At the r2SCAN+rVV10 level, silicon at the selenium position (Si_Se) in ordered Mg0.5Zn0.5Se (space group P-4m2) (alloy with ordered site occupancies) (remark: the spin is unsure; a lower state may be missing) shows an unpaired electron count at charge +4 of 0.0. According to r2SCAN+rVV10, vanadium (V, which isn't a vacancy) on Sb's site in orthorhombic Sb2Se3 (space group Pnma) (on the 4c site with 5 Se neighbours at a mean 2.84 Å) has an unpaired electron count at charge +2 of 0.0, an unpaired electron count at charge +1 of 1, an unpaired electron count at charge 0 of 2, an unpaired electron count at charge -1 of 3, a V site-projected magnetic moment inside the PAW augmentation sphere, defect charge +1 of 1.37 Bohr magnetons and a V site-projected magnetic moment inside the PAW augmentation sphere, defect charge 0 of 1.96 Bohr magnetons. At the r2SCAN meta-GGA level, K on Si's site in ZrSiO4 (space group I41/amd) shows an unpaired electron count at charge +2 of 1, an unpaired electron count at charge +1 of 0.0, an unpaired electron count at charge 0 of 1, an unpaired electron count at charge -1 of 0.0, an unpaired electron count at charge -2 of 1 and an unpaired electron count at charge -3 of 0.0. At the r2SCAN meta-GGA level, Pt on Y's site in YAl3N4 (space group Cm) (an ordered alloy) (remark: the spin is unsure) shows an unpaired electron count at charge +3 of 0.0, an unpaired electron count at charge +2 of 1, an unpaired electron count at charge +1 of 0.0, an unpaired electron count at charge 0 of 1, an unpaired electron count at charge -1 of 0.0 and an unpaired electron count at charge -2 of 1. According to r2SCAN+rVV10, scandium at the cadmium position (Sc_Cd) in ordered Mg0.75Cd0.25Te (space group P-43m) (alloy with ordered site occupancies) has an unpaired electron count at charge +1 of 0.0 and an unpaired electron count at charge 0 of 1. At the r2SCAN meta-GGA level, iridium at the lithium position (Ir_Li) in ferroelectric lithium niobate (remark: the spin is unsure) shows an unpaired electron count at charge +6 of 2, an unpaired electron count at charge +5 of 3, an unpaired electron count at charge +4 of 2, an unpaired electron count at charge +3 of 1, an unpaired electron count at charge +2 of 0.0 and an unpaired electron count at charge -2 of 0.0. At the r2SCAN meta-GGA level, the carbon interstitial (C_i) in ordered Mg0.25Zn0.75Se (space group P-43m) (alloy with ordered site occupancies) (remark: the spin is unsure; a lower state may be missing) shows an unpaired electron count at charge +2 of 0.0, an unpaired electron count at charge +1 of 1, an unpaired electron count at charge 0 of 2, an unpaired electron count at charge -1 of 1, a C site-projected magnetic moment inside the PAW augmentation sphere, defect charge +1 of 0.42 Bohr magnetons and a C site-projected magnetic moment inside the PAW augmentation sphere, defect charge 0 of 0.69 Bohr magnetons. According to r2SCAN meta-GGA, the tantalum interstitial (Ta_i) in ordered In0.25Al0.75As (space group P-43m) (alloy with ordered site occupancies) (remark: the spin is unsure; a lower state may be missing) has an unpaired electron count at charge +2 of 3, an unpaired electron count at charge +1 of 2, an unpaired electron count at charge 0 of 1, an unpaired electron count at charge -1 of 0.0, a Ta site-projected magnetic moment inside the PAW augmentation sphere, defect charge +2 of 1.54 Bohr magnetons and a Ta site-projected magnetic moment inside the PAW augmentation sphere, defect charge +1 of 1.03 Bohr magnetons. According to r2SCAN meta-GGA, germanium at the zinc position (Ge_Zn) in ordered ZnSe0.25S0.75 (space group P-43m) (alloy with ordered site occupancies) has an unpaired electron count at charge +2 of 0.0, an unpaired electron count at charge +1 of 1, an unpaired electron count at charge 0 of 0.0 and a Ge site-projected magnetic moment inside the PAW augmentation sphere, defect charge +1 of 0.18 Bohr magnetons. According to r2SCAN meta-GGA, calcium at the silicon position (Ca_Si) in Si2CN4 (silicon carbodiimide nitride) (space group Aea2) has an unpaired electron count at charge -1 of 1 and an unpaired electron count at charge -2 of 0.0. According to r2SCAN meta-GGA, Nb on Pb's site in Pb2ZrTiO6 (space group R3m) (on the 3a site with 9 O neighbours at a mean 2.77 Å) (remark: the spin is unsure) has an unpaired electron count at charge -1 of 0.0. At the r2SCAN meta-GGA level, the silver interstitial (Ag_i) in BN (boron nitride) (space group F-43m) (remark: the spin is unsure; a lower state may be missing) shows an unpaired electron count at charge +2 of 1 and an Ag site-projected magnetic moment inside the PAW augmentation sphere, defect charge +2 of 0.32 Bohr magnetons.